DFT results

crystal & symmetry & theory & calculated onset above band gap [eV] & onset of direct absorption at 10 per μm [eV] & direct absorption at 589 nm [per μm] & efficiency of an ideal solar cell 0.5 μm thick by direct absorption [%] \\
\hline
Li4CaAs2 & R-3m & r2SCAN shifted to the HSE06 gap & 1.10 & 2.90 & 0.00 & 5.6 \\